Calculated properties

Ag$_2$IrF$_6$ (space group P4$_2$/mnm) by r2SCAN → formation energy -1.49 eV/atom